{"formula": "Ta3Mn8Cd", "sg": "P3m1", "xc": "PBEsol+DMFT", "largest lasting moment of a d shell in the paramagnet [μB]": 0.721, "largest instantaneous moment of a d shell [μB]": 2.112, "mass enhancement of the quasiparticles": 1.576}
{"formula": "CoFe2LuC", "sg": "#123", "xc": "PBEsol+DMFT", "largest lasting moment of a d shell in the paramagnet [μB]": 0.990, "largest instantaneous moment of a d shell [μB]": 1.967, "mass enhancement of the quasiparticles": 2.375}